r2SCAN+U predicts that K2BaUF8 (space group I-4m2) has a ⟨q_Bader⟩(K) of 0.90 e, a ⟨q_Bader⟩(Ba) of 1.73 e, a ⟨q_Bader⟩(U) of 2.90 e and a ⟨q_Bader⟩(F) of -0.80 e.
r²SCAN predicts that YScNi2Ga2 (space group P-3m1) has a ⟨q_Bader⟩(Y) of 1.71 e, a ⟨q_Bader⟩(Sc) of 1.52 e, a ⟨q_Bader⟩(Ni) of -0.98 e and a ⟨q_Bader⟩(Ga) of -0.64 e.
r²SCAN predicts that KCuNpS3 (space group Cmcm) has a ⟨q_Bader⟩(K) of 0.84 e, a ⟨q_Bader⟩(Cu) of 0.46 e, a ⟨q_Bader⟩(Np) of 1.99 e and a ⟨q_Bader⟩(S) of -1.10 e.
r2SCAN+rVV10 gives C14H18ClN3O4 (space group P-1) a ⟨q_Bader⟩(C) of 0.25 e, a ⟨q_Bader⟩(H) of 0.29 e, a ⟨q_Bader⟩(O) of -1.24 e, a ⟨q_Bader⟩(N) of -1.00 e and a ⟨q_Bader⟩(Cl) of -0.75 e.
r²SCAN predicts that YMnRh2 (space group Fm-3m) has a ⟨q_Bader⟩(Y) of 1.62 e, a ⟨q_Bader⟩(Mn) of 0.65 e and a ⟨q_Bader⟩(Rh) of -1.13 e.
r²SCAN predicts that Ga2Sn (space group P6_3/mmc) has a ⟨q_Bader⟩(Ga) of -0.06 e and a ⟨q_Bader⟩(Sn) of 0.13 e.
r²SCAN gives Ti4NiAu (space group P4/mmm) a ⟨q_Bader⟩(Ti) of 0.69 e, a ⟨q_Bader⟩(Ni) of -1.46 e and a ⟨q_Bader⟩(Au) of -1.30 e.
r2SCAN+rVV10 gives C14H14Cu2I2N4 (space group C2/c) a ⟨q_Bader⟩(Cu) of 0.56 e, a ⟨q_Bader⟩(C) of 0.29 e, a ⟨q_Bader⟩(N) of -1.29 e, a ⟨q_Bader⟩(H) of 0.07 e and a ⟨q_Bader⟩(I) of -0.52 e.
r²SCAN predicts that ScTiRu2 (space group P4/mmm) has a ⟨q_Bader⟩(Sc) of 1.48 e, a ⟨q_Bader⟩(Ti) of 1.43 e and a ⟨q_Bader⟩(Ru) of -1.45 e.
r²SCAN predicts that CaBiIn2O6 (space group R3) has a ⟨q_Bader⟩(Ca) of 1.61 e, a ⟨q_Bader⟩(Bi) of 2.14 e, a ⟨q_Bader⟩(In) of 1.94 e and a ⟨q_Bader⟩(O) of -1.27 e.
r²SCAN gives NiRuIr3 (space group P21/m) a ⟨q_Bader⟩(Ni) of 0.27 e, a ⟨q_Bader⟩(Ru) of 0.30 e and a ⟨q_Bader⟩(Ir) of -0.19 e.
r²SCAN predicts that Ca3(AsO4)2 (calcium orthoarsenate) (space group R-3m) has a ⟨q_Bader⟩(Ca) of 1.66 e, a ⟨q_Bader⟩(As) of 2.83 e and a ⟨q_Bader⟩(O) of -1.33 e.
r2SCAN+rVV10 gives AuTe2Br (space group Cm) a ⟨q_Bader⟩(Au) of -0.19 e, a ⟨q_Bader⟩(Te) of 0.36 e and a ⟨q_Bader⟩(Br) of -0.53 e.
r²SCAN predicts that TaNbC (space group Pnma) has a ⟨q_Bader⟩(Ta) of 0.91 e, a ⟨q_Bader⟩(Nb) of 1.08 e and a ⟨q_Bader⟩(C) of -1.99 e.
r²SCAN predicts that La2EuS4 (space group I-42d) has a ⟨q_Bader⟩(La) of 1.89 e, a ⟨q_Bader⟩(Eu) of 1.51 e and a ⟨q_Bader⟩(S) of -1.32 e.
r2SCAN+rVV10 gives C20H12CuN2O4 (space group P2_1/c) a ⟨q_Bader⟩(N) of -1.30 e, a ⟨q_Bader⟩(H) of 0.10 e, a ⟨q_Bader⟩(Cu) of 1.16 e, a ⟨q_Bader⟩(C) of 0.26 e and a ⟨q_Bader⟩(O) of -1.23 e.
r2SCAN+U predicts that NiMn3Cm4O12 (space group P-1) has a ⟨q_Bader⟩(Ni) of 1.33 e, a ⟨q_Bader⟩(Mn) of 1.86 e, an average Bader charge of Cm of 2.13 e and a ⟨q_Bader⟩(O) of -1.28 e.
r2SCAN+rVV10 predicts that GeTe (space group Cmcm) has a ⟨q_Bader⟩(Ge) of 0.41 e and a ⟨q_Bader⟩(Te) of -0.41 e.
r²SCAN predicts that TaPd5As (space group P4/mmm) has a ⟨q_Bader⟩(Ta) of 1.62 e, a ⟨q_Bader⟩(Pd) of -0.32 e and a ⟨q_Bader⟩(As) of -0.01 e.
r²SCAN predicts that Sc3Ir2In3 (space group P-62m) has a ⟨q_Bader⟩(Sc) of 1.56 e, a ⟨q_Bader⟩(Ir) of -1.86 e and a ⟨q_Bader⟩(In) of -0.33 e.
r²SCAN predicts that Ti2NbRh5 (space group Pbam) has a ⟨q_Bader⟩(Ti) of 1.53 e, a ⟨q_Bader⟩(Nb) of 1.40 e and a ⟨q_Bader⟩(Rh) of -0.89 e.
r²SCAN predicts that SrBiO(BO3) (space group C2/m) has a ⟨q_Bader⟩(Sr) of 1.68 e, a ⟨q_Bader⟩(Bi) of 1.79 e, a ⟨q_Bader⟩(B) of 2.40 e and a ⟨q_Bader⟩(O) of -1.47 e.
r²SCAN gives TmCuSb2 (space group P4/nmm) a ⟨q_Bader⟩(Tm) of 1.62 e, a ⟨q_Bader⟩(Cu) of -0.11 e and a ⟨q_Bader⟩(Sb) of -0.76 e.
r2SCAN+rVV10 predicts that La4SnSe2S (space group Imma) has a ⟨q_Bader⟩(La) of 1.56 e, a ⟨q_Bader⟩(Sn) of -1.78 e, a ⟨q_Bader⟩(Se) of -1.46 e and a ⟨q_Bader⟩(S) of -1.53 e.